When the etch step (*Ge)2(*GeH)GeCl + HCl(g) → (*Ge)(*GeH)GeCl2 + *GeH (HCl breaking the Ge-Ge back bond) on Ge(100)-(2×1), with one H on each dimer atom (1.28 nm² cell) is calculated with r2SCAN+rVV10, the change in the slab's outward dipole per simulation cell on going from the unreacted surface to the saddle point is -0.16 e Å, the Hirshfeld charge on the reacting Cl atom at the transition state is -0.25 e, the Hirshfeld charge on the reacting H atom at the transition state is -0.04 e and the outward supercell dipole with surface-bound products minus that of the starting surface is -0.16 e Å.